| Compound | System | Method | Remark | ΔH(298 K) of reaction [eV] |
|---|---|---|---|---|
| reaction 3 RhF6(g) + 17/4 Si2H6(g) → Rh3Si4(s) + 9/2 SiF4(g) + 51/4 H2(g) | - | CCSD(T) with measured sublimation enthalpies and rev-vdW-DF2's formation energy of the solid | - | -63.56 |
| the reaction Ir(C2H4)2(acac)(g) + 13/2 H2(g) → Ir(s) + 2 CO(g) + 7 CH4(g) | acac: acetylacetonate | CCSD(T) with measured sublimation enthalpies | - | -5.20 |
| reaction 3/2 ScCp2Cl(g) + 11/2 SiH2I2(g) → ScSi(s) + 1/2 ScCl3(g) + 2 SiHI3(g) + 5/2 SiI2(g) + 15/2 C2H2(g) + 9/2 H2(g) | - | ωB97M-V with measured sublimation enthalpies and rev-vdW-DF2's formation energy of the solid | this method missed its lab check | 20.47 |
| reaction 3 Al(C2H5)3(g) + 2 NiCp(NO)(g) → Ni2Al3(s) + 2 CH2CHCHCH2(g) + 6 C2H4(g) + 3 C2H6(g) + 2 CO(g) + 1/2 H2(g) + N2(g) | - | CCSD(T) with measured sublimation enthalpies and rev-vdW-DF2's formation energy of the solid | - | -3.63 |
| reaction Cu(P(CH3)3)Cp(g) + 1/2 H2(g) → Cu(s) + CpH(g) + P(CH3)3(g) | - | ωB97M-V with measured sublimation enthalpies | this method missed its lab check | -0.25 |
| the reaction 5 MoH2Cp2(g) + 3 SiCl4(g) + 11 H2(g) → Mo5Si3(s) + 5 CpH(g) + 15/2 C2H4(g) + 5 C2H2(g) + 12 HCl(g) | - | ωB97M(2) with measured sublimation enthalpies and rev-vdW-DF2's formation energy of the solid | the same calculation in ωB97M-V missed its lab check | 16.41 |
| reaction 3 WOF4(g) + 3 CO(g) → W(s) + 2 WF6(g) + 3 CO2(g) | - | ωB97M(2) with measured sublimation enthalpies | the same calculation in ωB97M-V missed its lab check | -0.15 |
| the reaction Rh(C2H4)2Cp(g) + 5 NH3(g) → Rh(s) + 2 C2H4(g) + 5 HCN(g) + 15/2 H2(g) | - | CCSD(T) with measured sublimation enthalpies | - | 7.99 |
| reaction Mo(CH2CHCHCH2)3(g) + 2 (CH3)3CNH2(g) → Mo(s) + 2 CH3C(CH2)CH3(g) + 4 CH3CHCH2(g) + N2(g) | - | ωB97M-V with measured sublimation enthalpies | this method missed its lab check | -1.18 |
| reaction NiCp(NO)(g) + 22/5 O2(g) → Ni(s) + 4 CO2(g) + CO(g) + 17/10 H2(g) + 1/2 N2(g) + 4/5 H2O(g) | - | ωB97M-V with measured sublimation enthalpies | this method missed its lab check | -21.82 |
| reaction Ni(Me-amd)2(g) + 11 AlH(CH3)2(g) → NiAl3(s) + 2 Al(Me-amd)(CH3)2(g) + 6 Al(CH3)3(g) + 11/2 H2(g) | Me-amd: N,N'-dimethylacetamidinate | CCSD(T) with measured sublimation enthalpies and rev-vdW-DF2's formation energy of the solid | - | -10.21 |
| the reaction Cu(hfac)2(g) + 4 Al(CH3)3(g) → CuAl2(s) + 2 Al(hfac)(CH3)2(g) + 8/3 CH3CCH(g) + 20/3 H2(g) | hfac: hexafluoroacetylacetonate | ωB97M(2) with measured sublimation enthalpies and rev-vdW-DF2's formation energy of the solid | the same calculation in ωB97M-V missed its lab check | 1.74 |
| the reaction Pt(MeCp)(CH3)3(g) + CH3CH2OH(g) → Pt(s) + cyclo[C(CH2)CHCHCHCH](g) + CH3CHO(g) + 3 CH4(g) | - | ωB97M-V with measured sublimation enthalpies | this method missed its lab check | -1.65 |